First-principles data

gas-phase oxidative addition Ru(cod)(CO)2 + SiH4 → RuH(SiH3)(cod)(CO)2, cod: 1,5-cyclooctadiene by ωB97X-D3(BJ) (remark: the path may end in a higher isomer of the product) => Si-H distance (broken bond, in the product) 4.04 Å, Si-H Mayer bond order (broken bond, in the product) 0.00, Ru-Si distance (new bond in the product) 2.45 Å, Ru-Si Mayer bond order (new bond in the product) 0.80, Ru-H distance (new bond in the product) 1.63 Å, Ru-H Mayer bond order (new bond in the product) 0.77
first intermediate in the aqueous oxidation of the Si-H bond of Si(OH)3-H by peracetic acid, 3 further explicit waters, etchant at 1 mol/L, multistep oxidation; at this point: adduct by B3LYP-D4/C-PCM => Si-H distance (bond to the leaving group) 1.480 Å
gaseous SiH3Cl, name: chlorosilane by ωB97X-D3(BJ) => Si-H distance (center to ligand) 1.477 Å, Si-Cl distance 2.054 Å, Cl-Si-H angle 108 degrees, H-Si-H angle 110 degrees
second transition state in the aqueous cleavage of the Si-H bond of Si(SiH3)(CH3)(OH)-H (a cluster model of silicon with carbon) by HF, 3 further explicit waters, etchant at 1 mol/L, associative path; at this point: Si-H breaks and H transfer by B3LYP-D4/C-PCM => Si-H distance (bond to the leaving group) 1.742 Å, magnitude of the imaginary frequency 906 cm-1
third transition state in the aqueous cleavage of the Si-H bond of Si(OSiH3)3-H (a cluster model of silicon's native oxide) by OH⁻ with N(CH3)4⁺, 3 further explicit waters, etchant at 1 mol/L, its parts already together, associative path; at this point: H transfer by B3LYP-D4/C-PCM => Si-H distance (bond to the leaving group) 4.329 Å, magnitude of the imaginary frequency 361 cm-1
gaseous Si2H6 by PBE0-D3(BJ) => Si-H distance 1.49 Å, Si-Si distance 2.34 Å
reactant-side complex (gas-phase ligand exchange, SiH₃N(CH₃)₂ + AlCl₃ → SiH₂ClN(CH₃)₂ + AlHCl₂), spin-zero state by ωB97X-D3(BJ) => Si-H distance (bond that the reaction breaks) 1.47 Å, Si-H Mayer bond order (bond that the reaction breaks) 0.96, Al-Cl distance (bond that the reaction breaks) 2.12 Å, Al-Cl Mayer bond order (bond that the reaction breaks) 1.10, Si-Cl distance (bond that the reaction forms) 3.40 Å, Si-Cl Mayer bond order (bond that the reaction forms) 0.04
gas-phase oxidative addition MoCp2 + SiH2Cl2 → MoH(SiHCl2)Cp2 by ωB97X-D3(BJ) => Si-H distance (broken bond, in the product) 2.33 Å, Si-H Mayer bond order (broken bond, in the product) 0.08, Mo-Si distance (new bond in the product) 2.44 Å, Mo-Si Mayer bond order (new bond in the product) 0.91, Mo-H distance (new bond in the product) 1.68 Å, Mo-H Mayer bond order (new bond in the product) 0.76
the reactant complex of the gas-phase insertion SiHCl3 + SiH2 → SiH3SiCl3, singlet by ωB97X-D3(BJ) => Si-H distance (bond that the reaction breaks) 1.46 Å, Si-H Mayer bond order (bond that the reaction breaks) 0.95, Si-Si distance (bond that the reaction forms) 3.45 Å, Si-Si Mayer bond order (bond that the reaction forms) 0.07, Si-H distance (bond that the reaction forms) 3.34 Å, Si-H Mayer bond order (bond that the reaction forms) 0.00
gaseous SiH2(NCO)⁺, singlet, cation of: dihydrido(isocyanato)silicon by ωB97X-D3(BJ) => Si-H distance (center to ligand) 1.464 Å, Si-N distance 1.611 Å, H-Si-H angle 123 degrees, H-Si-N angle 119 degrees
second transition state in the aqueous cleavage of the Si-H bond of Si-H at a corner of a ten-atom cage cut from silicon and capped with H, as on a (111) face (a cluster model of silicon) by OH⁻, 3 further explicit waters, etchant at 1 mol/L, associative path; at this point: Si-H breaks and 2 H transfers by B3LYP-D4/C-PCM => Si-H distance (bond to the leaving group) 2.046 Å, magnitude of the imaginary frequency 1261 cm-1
the intermediate in the aqueous oxidation of the Si-H bond of Si(GeH3)3-H (a cluster model of SiGe) by HO2⁻, 3 further explicit waters, etchant at 1 mol/L, multistep oxidation; at this point: adduct by B3LYP-D4/C-PCM => Si-H distance (bond to the leaving group) 1.492 Å, Si-O distance (new bond) 1.881 Å, angle between the new bond and the bond to the leaving group 91 degrees
the first transition state in the aqueous cleavage of the Si-H bond of SiH(SiH3)2-H (a cluster model of silicon) by HF with acetic acid, 3 further explicit waters, etchant at 1 mol/L, its parts already together, associative path; at this point: Si-F forms and 3 H transfers by B3LYP-D4/C-PCM => Si-H distance (bond to the leaving group) 1.582 Å, magnitude of the imaginary frequency 313 cm-1, Si-F distance (forming bond) 1.942 Å, angle between the forming bond and the bond to the leaving group 178 degrees
third intermediate in the aqueous oxidation of the Si-H bond of Si(NH2)3-H (a cluster model of hydrogen-rich nitride or polysilazane) by H2O2, 3 further explicit waters, etchant at 1 mol/L, multistep oxidation; at this point: adduct by B3LYP-D4/C-PCM => Si-H distance (bond to the leaving group) 1.503 Å
aqueous SiH-H on an edge of a ten-atom cage cut from silicon and capped with H, as on a (100) face, reactant, before attack at the bond written as a dash by B3LYP-D4/C-PCM => Si-H distance (bond to the leaving group) 1.490 Å
the second transition state in the aqueous cleavage of the Si-H bond of SiH(SiH3)2-H (a cluster model of silicon) by NH3, 3 further explicit waters, etchant at 1 mol/L, direct path with no adduct; at this point: H transfer by B3LYP-D4/C-PCM => Si-H distance (bond to the leaving group) 3.485 Å, magnitude of the imaginary frequency 708 cm-1